DFT results

ZnN4H8Cl2 (C2/m) by r2SCAN+rVV10 → electrons per atom (filled shells, Zn 3d) 10, band centre from the valence band top (filled shells, Zn 3d) -4.56 eV, electrons per atom (filled shells, N 2p) 3.9, band centre from the valence band top (filled shells, N 2p) -5.44 eV, electrons per atom (filled shells, H 1s) 0.4, band centre from the valence band top (filled shells, H 1s) -6.56 eV
AgCrF6 (P-1) by r2SCAN+U+rVV10 → volume 12.4 Å³/atom
antiperovskite Fe3SnN (Pm-3m) by r2SCAN → magnetisation 1.27 T, spin polarisation at Fermi level -36 %
La3Fe4Si4 (I-43m) by r2SCAN → formation energy -0.43 eV/atom
NbTe5 (Cmcm) by r2SCAN+rVV10 → net magnetic moment 0.00 μB/atom
TeO2 (C2/c) by r2SCAN+rVV10 → mean Bader charge (Te) 2.42 e, mean Bader charge (O) -1.21 e
TiCu2Zn4 (Cmmm) by r2SCAN → field gradient Vzz (Ti) -4.58 ×10²¹ V/m², field gradient's asymmetry (Ti) 0.70, quadrupole coupling size (Ti) 27.3 MHz, highest NQR line (Ti) 5.55 MHz, field gradient Vzz (Cu) 2.35 ×10²¹ V/m², field gradient's asymmetry (Cu) 0.53
YScPd4Zn2 (R-3m) by r2SCAN → nearest neighbours (Sc–Pd) 2.62 Å, nearest neighbours (Pd–Zn) 2.67 Å, nearest neighbours (Y–Pd) 2.91 Å
Rb2LiGdI6 (Fm-3m) by r2SCAN+rVV10 shifted to the HSE06 gap → onset of direct absorption at 10 per μm 4.84 eV, direct absorption at 589 nm 0.00 per μm, efficiency of an ideal solar cell 0.5 μm thick by direct absorption 0.2 %
ThWB4 (Cmmm) by r2SCAN → interband ε2 (3 eV) 14, interband ε2 (5 eV) 13
Sc3InO (Imma) by r2SCAN → elastic constant (C11) 186 GPa, elastic constant (C12) 69.7 GPa, elastic constant (C13) 47.9 GPa, elastic constant (C22) 185 GPa, elastic constant (C23) 60.1 GPa, elastic constant (C33) 154 GPa
AgIn4AlSe8 (P-42m) by r2SCAN+rVV10 → electron density of states mass 0.16 m_e, effective density of conduction states at 300 K 1.6e+18 per cm³, distance to the next conduction band 1.04 eV, hole mass 1.3 m_e, hole density of states mass 4.5 m_e, effective density of valence states at 300 K 2.4e+20 per cm³
SrYGa4 (I-4m2) by r2SCAN → interband ε2 (0.5 eV) 23, interband ε2 (0.75 eV) 16, interband ε2 (1 eV) 14, interband ε2 (1.25 eV) 15, interband ε2 (1.5 eV) 15, interband ε2 (2 eV) 14
Ca3Au4Bi (R-3m) by r2SCAN → interband ε2 (3 eV) 9.1, interband ε2 (5 eV) 5.4
Li2Ni(CO3)2 (P21/c) by r2SCAN+U → effective density of valence states at 300 K 2.2e+20 per cm³, distance to the next valence band of its spin 0.00 eV, distance to the valence top of the other spin 0.76 eV
Hf4ON (P21/c) by r2SCAN → colour CIELAB (L*) 72, colour CIELAB (a*) 0.00, colour CIELAB (b*) 2, colour CIELAB (C*) 2